| Crystal | Space group | Case | Theory | Remark | Result |
|---|---|---|---|---|---|
| CCCC_ad → 2 C2_ad on Al/Ni-terminated NiAl(110) | - | - | harmonic transition-state theory on RPBE//rev-vdW-DF2 | - | log10 of the forward rate constant in s⁻¹ (200 °C) 4.2; log10 of the forward rate constant in s⁻¹ (300 °C) 5.7; log10 of the forward rate constant in s⁻¹ (400 °C) 6.7; log10 of the backward rate constant in s⁻¹ (300 °C, per site at unit coverages) 1.5 |
| neutral P atom interacting with a neutral Nb atom in vacuum | - | lowest-energy state found, μ > 0 for Nb(δ+) polarity | scalar-relativistic r2SCAN | - | dipole moment (1.1 Å apart) 1.68 D; dipole moment (1.2 Å apart) 1.61 D; dipole moment (1.3 Å apart) -1.21 D; dipole moment (1.4 Å apart) -0.19 D; dipole moment (1.5 Å apart) 0.70 D; dipole moment (1.6 Å apart) 1.53 D |
| a single Co adatom on Cu(110) | - | - | transition-state theory on RPBE with r2SCAN+rVV10's prefactor | the same calculation in r2SCAN+rVV10 missed its lab check on barriers; the prefactor is assumed, and may be tenfold off | rate per path of exchange with a surface atom (25 °C) 2.1e+08 s⁻¹; rate per path of exchange with a surface atom (100 °C) 1.5e+09 s⁻¹; rate per path of exchange with a surface atom (250 °C) 1.5e+10 s⁻¹; rate per path of exchange with a surface atom (400 °C) 5.2e+10 s⁻¹ |
| NiSi2 | Fm-3m | off-center O on the Ni site | DFT-PBEsol | not checked against measurements; the real crystal may never be dilute in its defects | formation energy relative to that of O's most stable site (extreme Ni-rich limit, where a native defect costs no energy) 0.40 eV; formation energy relative to that of O's most stable site (extreme Si-rich limit, where a native defect costs no energy) 0.00 eV; formation energy relative to that of O's most stable site (chemical potentials midway between their two extremes) 0.00 eV |
| gas-phase formation of Al(C2H5)2Cl and C2H6 from Al(C2H5)3 and HCl by protonolysis | - | - | ωB97X-D3(BJ) | - | Al-Cl distance (new bond in the first product) 2.11 Å; Al-Cl Mayer bond order (new bond in the first product) 1.14; Hirshfeld charge on the Al in the first product 0.56 e; H-C distance (new bond in the second product) 1.10 Å; H-C Mayer bond order (new bond in the second product) 0.98 |
| ion-pair production in the gas phase (e + Ru(CO)2(PH3) → PH3⁺ + Ru(CO)2⁻ + e) | - | - | CCSD(T)//ωB97X-D3(BJ) | not checked against measurements | thermochemical threshold energy at 0 K 9.92 eV |
| free-standing (001) slab of polar orthorhombic (Pca21) ZrO2 with 6 cation layers | - | polar axis c, 1×2 cell, with 2 × (OH⁻ added on the positive face and H⁺ added on the negative face), doped with 2 N for O and 1 O vacancy per 53 Å² cell, dopants in the outermost cation layer at the polarization's positive face | r2SCAN+rVV10 | not checked against measurements; includes a lasting rearrangement of the host | mean number of cations bound to N 4; mean bond length of N 2.170 Å; mean Bader charge of N -1.71 e; mean number of cations bound to NH2 2; mean bond length of NH2 2.28 Å; mean Bader charge of NH2 -0.62 e |
| amorphous Ga-Zn oxide (Ga:Zn = 5:1) | - | O atom (bonded to 3 Ga; 3.62 Å from the defect) at an O vacancy holding one H (charge +1; as H on metal; the missing O was bonded to 3 Ga; nearest metals Ga at 1.8 Å, Ga at 2.0 Å, Ga at 2.0 Å, Zn at 3.2 Å and Ga at 3.4 Å) | DFT (r2SCAN) | not checked against measurements; a learned potential made the glass; includes a lasting rearrangement of the glass; without the cell's charged background, about 0.2 eV higher per unit of positive charge; with the core hole its sign may differ | initial-state O 1s binding-energy shift (relative to its element's mean in the defect-free film) -0.68 eV; initial-state O 1s binding-energy shift (relative to the same atom without the defect) -0.46 eV |
| HCN(ads) → CN(ads) + H(ads) on HfN(100) with mixed Hf/N termination | - | - | rev-vdW-DF2 | not checked against measurements; the program warned about an electronic state | reaction energy (each species adsorbed separately) -0.39 eV |
| SiH2 adsorbed on Si(100)-(2×1), with one Cl on each dimer atom | - | coverage 0.85 per nm², intact | r2SCAN+rVV10 | at best metastable, as a reacted form is lower in r2SCAN+rVV10 | deformation energy of the surface 0.30 eV; deformation energy of the adsorbate 0.08 eV; interaction energy of the deformed adsorbate and surface -1.38 eV; nonlocal dispersion term of the adsorption energy -0.24 eV; zero-point energy change on adsorption 0.13 eV; highest harmonic wavenumber of the adsorbate 2150 cm-1 |
| gas-phase ion-pair formation e⁻ + ZrCp(NMe2)3 → ZrCp(NMe2)2⁺ + NMe2⁻ + e⁻ | - | - | B2GP-PLYP-D3(BJ)//ωB97X-D3(BJ) | not checked against measurements | thermochemical threshold energy at 0 K 8.35 eV |
| Rh5Ca2B4 | Fmmm | r²SCAN geometry, a < b < c setting | hybrid DFT (HSE06) | - | mean Fermi velocity 5.35 ×10⁵ m/s |
| Ge replacing one Si atom in the outermost atomic layer of the Si-terminated (112) surface of tetragonal WSi2 | - | - | RPBE on rescaled rev-vdW-DF2 geometries | the same calculation in rev-vdW-DF2 missed its lab check on pure metals | substitution energy (Ge taken from solid Ge, Si returned to solid Si) -0.21 eV; segregation energy (from the like site 4.4 Å deep, negative if this site is favored) -0.95 eV |
| cubic diamond (C) | - | V_C center, spin state with total moment 1 μB for defect charge +1 and 0 μB for defect charge 0 | HISS | the spin is unsure; may be a broken-symmetry spin state; such barriers missed their lab check, and real ones can be far lower | classical capture barrier from the configuration-coordinate curves (hole capture at charge 0) 0.78 eV; Marcus capture barrier (hole capture at charge 0) 0.79 eV |
| amorphous InGaZnO_x (In/Ga/Zn molar ratio 1/3/6) | - | H atom (neighbours Zn at 1.76 Å (which has 4 O), Zn at 1.81 Å (3 O), Zn at 2.11 Å (4 O); nearest O at 2.32 and 2.52 Å) with the most spin in its sphere at interstitial H (charge 0; as H on metal; nearest metals Zn at 1.8 Å, Zn at 1.8 Å, Zn at 2.1 Å, Zn at 2.4 Å and Ga at 3.0 Å) | DFT (r2SCAN) | a learned potential made the glass; the structure isn't a minimum in HSE06; this form is never the stable one in HSE06 | net s spin on the atom (in its PAW sphere) 0.145 electrons |
| SiO2 (amorphous) | - | reaction Si-O + H2 → Si-H + H-O of one molecule with one Si-O bond, minimum over the sampled bonds of this type | r2SCAN on r2SCAN+rVV10 geometries | barely checked against measurements; a learned potential made the glass; probably about 0.2 eV too low, to judge by coupled cluster on molecules | transition-state energy (relative to the free gas and the empty glass) 2.06 eV |
| gas-phase formation of BCl2OOH and HCl from BCl3 and H2O2 by protonolysis | - | - | ωB97X-D3(BJ) | - | activation entropy at 298 K and 1 bar (from separated reactants, singlet path) -152.7 J/(mol K); zero-point contribution to the activation enthalpy (from separated reactants, singlet path) -7.6 kJ/mol |
| bare W(110) | - | reaction [C4H3N]H* + HfCp(NMe2)3 → [C4H3N]Hf(C5H5)(NMe2)2* + HNMe2 (HfCp(NMe2)3 = (cyclopentadienyl)tris(dimethylamido)hafnium) at a full inhibitor layer of pyrrole (bound by pyrrole → C4H4N* + ½ H2; 4.7 per nm²), less one molecule per cell,, 1.48 nm² cell, gas at 10 Pa | transition-state theory on r2SCAN+rVV10 | not checked against measurements; from a constrained structure, not a true saddle; with estimated vibrations | log10 of the net rate per site in s⁻¹, ignoring competing reactions (150 °C) -1.1; log10 of the net rate per site in s⁻¹, ignoring competing reactions (250 °C) -2.3; log10 of the net rate per site in s⁻¹, ignoring competing reactions (350 °C) -3.0 |
| the first intermediate in the aqueous cleavage of the Zr-O bond of Zr(OH)3-OSi(OH)3 (a cluster model of a silicate of Zr) by HF2⁻ | - | 3 further explicit waters, etchant at 1 mol/L, a path on which the metal first binds the new group; at this point: with the bond whole and a new group other than water on the metal | ωB97M-V/SMD//B3LYP-D4 | - | Zr-O Wiberg bond order (bond to the leaving group) 0.73; intrinsic atomic orbital charge on the central Zr 1.77 e; intrinsic atomic orbital charge on the leaving O -0.97 e; Zr-F Wiberg bond order (new bond) 0.62 |
| neutral K atom interacting with a neutral Sn atom in vacuum | - | lowest state found, impact parameter b = 0, vs. E_cm | scalar-relativistic Hartree-Fock | not checked against measurements | distance of closest approach (at 1000 eV) 0.600 Å; distance of closest approach (at 3000 eV) 0.4057 Å |
| AlRh | Pm-3m | Ge substituting for Al at the (110) antiphase boundary, R = 1/2[1-11], after in-plane sliding away from the ideal structure | RPBE on r2SCAN geometries | not checked against measurements | segregation energy (on the site nearest the fault plane, negative if bound) -0.864 eV |
| La-substituted wurtzite Al0.75Sc0.25N (16.7% cation-site substitution) | - | (0001) thin film, -1% epitaxial strain, one Al28Sc12La8N48 SQS supercell, lowest unconstrained path found for ferroelectric switching of 48 f.u. | HSE06 on r2SCAN+rVV10 geometries | the saddle is unconfirmed | calculated band gap (at the transition state) 2.94 eV |
| pristine tantalum (110) substrate | - | surface Ta atom (bonded to H and 10 Ta, and to O of the adsorbate; level with the adsorbate-free surface's top heavy atom) beside reacted EtOH (split into C2H5O (on Ta) and H (on Ta)), coverage 0.81 × 10¹⁴ cm⁻² | PBEsol ΔSCF on r2SCAN+rVV10 geometries | other products may be lower | core-level Ta 4f7/2 binding energy (from the Fermi level, calibrated to one measured line) 22.19 eV; core-level Ta 4f7/2 binding-energy shift (relative to the substrate's own line) 0.62 eV |
| rutile-phase TiO2 containing 2 Al in place of Ti and 1 vacant O site per 16 formula units | - | most stable configuration found, (110)-oriented film, +2% in-plane biaxial strain, Cm symmetry | r2SCAN+rVV10 | not checked against measurements; the rutile cell can't hold a distortion that may lower it; for one orientation of the dopants | mean bond length of Al 1.920 Å; shortest bond of Al 1.878 Å; effective coordination number of Al 5.9; largest displacement of Al from its ideal site 0.08 Å; mean bond length of Ti 1.945 Å; shortest bond of Ti 1.764 Å |
| zinc-blende GaAs | F-43m | B migration by the interstitial mechanism, path: the lowest for long-range travel, charge -1 | DFT-PBEsol | a rival form or path lies close; the same calculation in r2SCAN missed its lab check | migration volume (positive if pressure raises the barrier) 2.6 Å³; slope of the migration barrier with tensile biaxial strain in the (001) plane (minimum over orientations) -33 meV/%; slope of the migration barrier with tensile biaxial strain in the (001) plane (maximum over orientations) 24 meV/%; slope of the migration barrier with tensile strain under uniaxial stress along [110] (minimum over orientations) -25 meV/%; slope of the migration barrier with tensile strain under uniaxial stress along [110] (maximum over orientations) 13 meV/% |
| low-density amorphous structure of InGaZnO4 at 5.24 grams per cubic centimetre | - | O atom (bonded to 1 In and 3 Zn at 2.05 to 2.09 Å), quenched structure 4, no defects | LAK on r2SCAN geometries | such values missed their lab check; a learned potential made the glass; the sign means little, as η is near 1 | quadrupole coupling C_Q of ¹⁷O -2.67 MHz |
| Cl-transfer step from adsorbed SiCl3 to the Ir(111) surface, SiCl3* → SiCl2* + Cl* | - | - | optB88-vdW//rev-vdW-DF2 | not checked against measurements | reaction energy (each species adsorbed separately) -0.33 eV |
| P21/c Hf0.5Zr0.5O2 with 6.25% of the cations replaced by Sn | - | epitaxial constraint: polar phase (111), biaxial strain 0%, orientation of lowest energy for this phase, 1 SQS, Hf15Zr15Sn2O64 | DFT (r2SCAN) | not checked against measurements; the monoclinic phase is strongly distorted | mean static permittivity (at fixed strain) 25.5; static permittivity normal to the film (at fixed strain, with its long axis at about 55° to the film's normal, its twofold axis at about 55° to the film's normal and the normal within its acute angle) 21.4; mean optical permittivity 4.66; lowest principal static permittivity (at fixed strain) 16.1; middle principal static permittivity (at fixed strain) 23.8; highest principal static permittivity (at fixed strain) 36.6 |
| amorphous InGaZnO_x (In/Ga/Zn molar ratio 1/3/2) | - | Zn atom (with a share of the trapped electrons; neighbours O at 1.96, 2.05 and 2.07 Å; nearest metal In at 2.67 Å; 2.99 Å from the defect) at interstitial H (charge -1; as a hydroxyl; nearest metals Ga at 2.4 Å, Zn at 2.6 Å, In at 2.9 Å, Zn at 3.0 Å and Zn at 3.0 Å) | LAK ΔSCF on r2SCAN geometries | not checked against measurements; a learned potential made the glass; metals trap two of the electrons, and in HSE06 such forms are almost never as stable as charge +1; includes a lasting rearrangement of the glass; without the cell's charged background, about 0.2 eV higher per unit of positive charge | core-level Zn 2p binding-energy shift (relative to its element's mean in the defect-free film) 0.13 eV |
| gaseous BCl(NMe2) | - | name: chloro(dimethylamido)boron | ωB97X-D3(BJ) | - | zero-point energy 2.391 eV |
| gas-phase dissociative electron attachment e⁻ + ZrCpH → ZrH⁻ + Cp | - | - | B2GP-PLYP-D3(BJ)//ωB97X-D3(BJ) | not checked against measurements; spin-contaminated | thermochemical threshold energy at 0 K 4.26 eV |
| amorphous InGaZnO_x (In/Ga/Zn molar ratio 2/1/2) | - | O atom (bonded to 2 In and 1 Zn at 2.02 to 2.14 Å), quenched structure 2, no defects | HSE06 on r2SCAN geometries | such values missed their lab check; a learned potential made the glass | quadrupole coupling C_Q of ¹⁷O 5.86 MHz |